{"formula": "Ti5Si3", "sg": "P63/mcm", "case": "Sb migration by the vacancy mechanism, starting from Sb on Ti's site and a vacancy of Ti, whose lowest pair has Sb moved to Si's site", "xc": "PBEsol on r²SCAN geometries", "remark": "not checked against measurements; the host rearranges differently round the pair and the lone vacancy", "Eb(solute–vacancy), with Eb > 0 for attraction [eV]": 0.48}
{"formula": "oxygen vacancy with incorporated sulfur near the interface between amorphous HfO2 and the amorphous SiO2 beneath it", "case": "0.3 Å deep in a-HfO2, measured from interface 1", "xc": "HISS", "remark": "one site in one model; includes a wider rearrangement of the stack; the same calculation in HSE06 missed its lab check", "+2/0 trap level above the valence band edge of amorphous HfO2 [eV]": 2.12}